Compound, Case, Theory, Remark, Result
germanium at the Σ7 (21-30)[0001] symmetric tilt grain boundary in hcp ruthenium, one impurity atom per 0.61 nm², PBEsol, only its sign in r2SCAN was checked against measurements; the host has moments that may be an artifact, Rice-Wang change in the work of separation per solute atom (negative if embrittling) (solute left where the cleavage finds it) -1.03 eV
"originally adsorbate-free amorphous InGaZnO4 following oxygen-to-fluorine exchange (7.7 O removed per nm², 2 F added per O removed)", "reaction O(surface) + F2(g) → 2 F(surface) + 1/2 O2(g), 1.16 nm² supercell", RPBE//r2SCAN+rVV10, "not checked against measurements; a rebuilt layer, which a real surface needn't reach; one patch of a glass that a learned potential made", mean reaction energy (from zero up to this coverage) -4.19 eV
polar Pca2₁ ZrO2 with cation-site fractions of 3.12% Y and 3.12% Ta, "no applied stress, one SQS realization with cell contents Zr30YTaO64", r2SCAN+rVV10, -, mean static permittivity (at fixed strain) 25.2; static permittivity along the long axis a (at fixed strain) 21.6; static permittivity along b (at fixed strain) 27.2; static permittivity along the polar axis c (at fixed strain) 26.9
"oxygen vacancy in amorphous mixed In–Zn oxide, metal ratio In:Zn = 1:1", averaged over 6 sites with 1 In and 3 Zn around the O site, HSE06, "a learned potential made the glass; probably too shallow; leaves out levels buried in the valence band; some of its traps are shallow in r2SCAN, and may ionise in a larger cell", filled Kohn-Sham defect level relative to the conduction band minimum (charge 0) -0.86 eV